Within r2SCAN+rVV10, the (130) face of mercury bismuth antimonide Hg₃Bi₄Sb₂ in C2/m, monoclinic is found to have a surface energy of 0.34 J m⁻².

Within diffusion Monte Carlo on cohesion (with LDA's fixed nodes, against r2SCAN), lithium calcium silicate in I4̄2m, tetragonal is found to have a cohesive energy correction ΔE_coh from diffusion quantum Monte Carlo of 0.01 eV per atom.